Calculated properties

At the r²SCAN+rVV10 level, SiAsH in Cmc2₁ shows an average volume per atom of 17.5 Å³/atom.

According to DFT-r2SCAN, AuBi in P6₃/mmc has an average volume per atom of 25.6 Å³/atom.

At the DFT-r2SCAN level, TiFe in Pm3̄m shows a width of the photon-energy interval showing hyperbolic behaviour of 0.00 eV, a C*ab of 1, a color coordinate L* of 81, an a* of 1, a b* component in CIE L*a*b* color space of -1 and a minimum plasma energy over polarizations of 3.72 eV.

According to r²SCAN+rVV10, KSn2Se4 in Cm has a largest principal effective mass of holes of 6.03 m₀, a separation ΔE between the top valence band and the next lower band at the hole band edge of 0.48 eV, a smallest splitting between the lowest and next conduction bands near the conduction band minimum of 0.52 eV, a minimum splitting between the top two valence bands near the VBM of 0.25 eV and a max(me*, mh*) over all directions of 6.03 m₀.

According to r²SCAN+D4, for the best-conducting or the mean polarisation, Y₂GeTe₇ in Cmmm has an energy of the lowest-lying plasmon mode for the most conducting or the mean polarization of 16.71 eV.

According to DFT-r2SCAN, NaLaPdO₃ in C2/m has a ρ_calc of 6.17 g/cm³, an energy relative to the most stable decomposition products of 39 meV per atom and a cohesion energy of 5.08 eV per atom.

At the DFT-r2SCAN level, PaHO in F-43m shows a ρ_calc of 10.66 g/cm³, an energy relative to the most stable decomposition products of 92 meV per atom, a cohesion energy of 5.86 eV per atom and a total DOS at the Fermi energy of 0.24 per eV per atom.

At the DFT-r2SCAN level, PbNbS₂ in P6₃/mmc shows a ρ_calc of 6.87 g/cm³, an energy relative to the most stable decomposition products of -21 meV per atom, a cohesion energy of 4.84 eV per atom and a total DOS at the Fermi energy of 0.30 per eV per atom.

At the r²SCAN+rVV10 level, LaH in Fm-3m shows a net magnetization of 0.00 μB/atom.

According to r²SCAN+D3, Lu₂H₂OI₂ in P3m1 has an average volume per atom of 18.9 Å³/atom.

At the DFT-HSE06 level, Hg₂Nb₂O₇ pyrochlore shows a theoretical band-gap energy of 2.05 eV. As measured, it has a band gap of 1.8 eV.

According to DFT-r2SCAN, lithium thulium oxide in Pnma has a formation energy of -3.27 eV per atom.